Calculated properties

compound, space group, system, method, remark, E_vac − EF [eV]
ordered W₀.₅Mo₀.₅, -, "slab cut parallel to the (111) plane, thickness ~7 Å, Ta replacing the outermost W atoms", HISS, -, 3.65
PdPtGe, P4/nmm, "(100) surface plane, film 7.7 angstroms in thickness", MS-B86bl, -, 4.63
Ba₂LaRh, P4/nmm, "(100) surface plane, film 6.1 angstroms in thickness", vdW-DF-cx, doubtful, 0.99
ScHfAg, Pnma, "(001) surface plane, film 6.0 angstroms in thickness", HSE06, -, 3.61
Rh₃Ni₂CuAl₆, C2/m, "(001) surface plane, film 12.4 angstroms in thickness", r²SCAN, -, 4.85
HfVS₂Se₂, Cm, "2D sheet, layer count 2", r2SCAN+D3(BJ)-ATM, doubtful, 6.00
K₃Sb₂, C2/c, "(110) surface plane, film 12.9 angstroms in thickness", PBEsol, -, 2.42
CaNiO₃, R-3c, "(11-20) surface plane, film 10.6 angstroms in thickness", LDA, -, 6.51